Simulation summary

ωB97M-V/SMD//B3LYP-D4 predicts that the fourth transition state in the aqueous cleavage of the Si-N bond of Si(NH2)3-N(SiH3)2 (a cluster model of silicon nitride) by water (helped by acetic acid) (3 further explicit waters, etchant at 1 mol/L, associative path; at this point: Si-N breaks) has a WBI(Si–N_leaving) of 0.20, an IAO charge on the central Si atom of 1.75 e and a leaving N atom charge (IAO) of -1.15 e. ωB97M-V/SMD//B3LYP-D4 predicts that the first intermediate in the aqueous cleavage of the Si-N bond of Si(NH2)2(OH)-N(SiH3)2 (a cluster model of silicon nitride) by HF with HCl (3 further explicit waters, etchant at 1 mol/L, its parts already together, associative path; at this point: adduct) has a WBI(Si–N_leaving) of 0.68, an IAO charge on the central Si atom of 1.81 e, a leaving N atom charge (IAO) of -1.34 e and a Wiberg bond order (WBO) of the new silicon–fluorine bond of 0.50. ωB97M-V/SMD//B3LYP-D4 gives the fourth intermediate in the aqueous cleavage of the Si-N bond of Si(NH2)F2-N(SiH3)2 (a cluster model of silicon nitride) by H2F3⁻ (3 further explicit waters, etchant at 1 mol/L, associative path; at this point: adduct) a WBI(Si–N_leaving) of 0.43, an IAO charge on the central Si atom of 1.95 e and a leaving N atom charge (IAO) of -1.10 e. ωB97M-V/SMD//B3LYP-D4 predicts that the third transition state in the aqueous cleavage of the Si-N bond of Si(NH2)2(OH)-N(SiH3)2 (a cluster model of silicon nitride) by HF2⁻ with NH4⁺ (3 further explicit waters, etchant at 1 mol/L, its parts already together, associative path; at this point: Si-F forms) has a WBI(Si–N_leaving) of 0.72, an IAO charge on the central Si atom of 1.84 e, a leaving N atom charge (IAO) of -1.33 e and a Si-F Wiberg bond order (forming bond) of 0.08.